Au2NbZn (Fm-3m)
functional: MACE-MPA-0 (machine-learned potential)
shear modulus (Hill average): 17.98 GPa
Young's modulus (Hill average): 51.74 GPa
elastic constant C11: 154.9 GPa
elastic constant C12: 134.8 GPa
elastic constant C44: 26.56 GPa
Poisson's ratio (Hill average): 0.439

As8Mo3Ti (Pm)
functional: r2SCAN
mean distance from the As site to its first shell of neighbours: 2.808 Å

Bi2S4Sb (Imma), +2% strain applied along the [100] axis
functional: LDA
density of states within about 0.4 eV of the Fermi level: 0.350 states/eV per atom

CoV (Pm-3m)
functional: HSE06
net moment: 1.01 μB/atom